When a Ga atom (bonded to 4 O; 3.91 Å from the defect) at an O vacancy holding one H (charge +1; as H on metal; the missing O was bonded to 1 In and 2 Ga; nearest metals Ga at 2.1 Å, In at 2.3 Å, Ga at 2.7 Å, Ga at 3.3 Å and In at 3.5 Å) in amorphous In-Ga oxide (In:Ga = 3:1) is calculated with r²SCAN (remark: not checked against measurements; a learned potential made the glass; without the cell's charged background, about 0.2 eV higher per unit of positive charge; with the core hole its sign may differ), the initial-state Ga 1s binding-energy shift (relative to its element's mean in the defect-free film) is 0.51 eV and the initial-state Ga 1s binding-energy shift (relative to the same atom without the defect) is -0.06 eV.

We ran r2SCAN+rVV10 on the reaction SiCl2(g) → SiCl2* (addition to dangling bonds; the Si atom bridges the two sites) at the two atoms of one dimer (bare Si and bare Si) on otherwise Cl-terminated Si(001)-(2×1) (2.36 nm² surface cell) (remark: not checked against measurements; one of the step's bonds has already formed) and found that its adsorption energy before reaction (negative if bound) is -1.69 eV.